Calculated properties

The (010) surface of Ba4ZnO [Cmcm] was studied in r²SCAN, where its specific surface energy equals 0.35 J m⁻².
monoclinic SrAg7FeV7F48 [C2/m] was studied in r²SCAN, where its formation energy from the elements equals -2.59 eV atom⁻¹.
Within r²SCAN+rVV10, monoclinic Mg3Sc6Hf2Te16 [C2/m] is found to have an elastic shear modulus of 25 GPa and a Young's modulus of elasticity of 62 GPa.
The (0001) surface of V4C3S2 [P-3m1] was studied in r²SCAN, where its work function equals 5.46 eV.